formula	system	functional	remark	result
a-Al2O3 with F coverage of 7.2 nm⁻²	Cl atom (bonded to B, and to Al of the surface; Cl-B 2.08 Å, Cl-surface Al 2.25 Å) of intact adsorbed BCl3, coverage 0.90 per nm²	HSE06 ΔSCF on r2SCAN+rVV10 geometries	its lab check passed, but had no case like this; one small patch, and a learned potential made the glass; the surface is metastable, as it has a lower form; partly dissociated, with a bond stretched by over 18%; at best metastable, as a reacted form is lower; a bond of the surface opens	Cl 2p3/2 core ionization energy (relative to the vacuum level of the surface with no adsorbate, calibrated using one experimental peak) 206.21 eV
SnCl4 + HCOOH → Sn(HCOO)Cl3 + HCl TS (protolysis, gas phase)	singlet path	ωB97X-D3(BJ)	-	absolute frequency of the imaginary mode 68 1/cm; sum of Hirshfeld atomic charges Σq over the fragment from reactant 1 0.06 e